Computed values

Calculations on Al$_2$NbO$_8$Ta [#8] with DFT-PBE (remark: doubtful: the cell and its end members may not have kept one structure) yield an E$_{mix}$ (ref. AlTaO$_4$ and AlNbO$_4$, both Cmc21) of 1.740 meV atom⁻¹.